First-principles data

Bi₂AsS₂(010) (space group No. 12) (8.1 Å thick film) was studied in LDA, where its electron affinity (EA) equals 5.02 eV.